DFT results

Formula & Symmetry & System & Functional & Remark & Energy relative to the P3m1 ordering with 33% unlike pairs [meV/atom] \\
\hline
Pt3SeS3Te2 & P3m1 & P3m1 order with 67% unlike pairs & RPA@r²SCAN & - & -10.98 \\
LiGeBiSe$_{3}$ & P3m1 & ordered P3m1 structure with 50% unlike-atom pairs & PET-MAD-S 1.6 (machine-learned potential) & - & -0.405 \\
Zr$_{3}$S$_{2}$Se$_{2}$Te$_{2}$ & P-3m1 & ordered P-3m1 structure with 17% unlike-atom pairs & TM & doubtful: it includes the strain energy of another functional's geometry & 1.565 \\